Q: What does PET-OMAD-S (machine-learned potential) give for MoSe3 (Im-3)?
A: The ΔHf is -0.26 eV atom⁻¹.